Simulation summary

DFT (r2SCAN) predicts that chalcopyrite-type CuPN$_{2}$ (remark: signs depend on the cell's orientation) has an electrons' part of the Pockels coefficient (r41) of -0.61 pm/V and an electrons' part of the Pockels coefficient (r63) of -0.60 pm/V.

DFT (r2SCAN) gives tetragonal B$_{2}$SeS$_{2}$ (I4$_{1}$md) (remark: signs depend on the cell's orientation) an electrons' part of the Pockels coefficient (r13) of -0.24 pm/V, an electrons' part of the Pockels coefficient (r51) of -0.26 pm/V and an electrons' part of the Pockels coefficient (r33) of -0.44 pm/V.

DFT (r2SCAN) gives trigonal BaSrZn$_{2}$O$_{2}$Te$_{2}$ (P3m1) (remark: signs depend on the cell's orientation) an electrons' part of the Pockels coefficient (r33) of -1.34 pm/V, an electrons' part of the Pockels coefficient (r51) of -0.10 pm/V, an electrons' part of the Pockels coefficient (r22) of 0.21 pm/V and an electrons' part of the Pockels coefficient (r13) of -0.08 pm/V.

DFT (r2SCAN) predicts that triclinic ZnInGaSeS$_{3}$ (P1) (remark: signs depend on the cell's orientation) has an electrons' part of the Pockels coefficient (r52) of 2.49 pm/V, an electrons' part of the Pockels coefficient (r41) of 2.48 pm/V, an electrons' part of the Pockels coefficient (r63) of 2.50 pm/V, an electrons' part of the Pockels coefficient (r43) of 0.26 pm/V, an electrons' part of the Pockels coefficient (r51) of -0.47 pm/V and an electrons' part of the Pockels coefficient (r22) of 0.22 pm/V.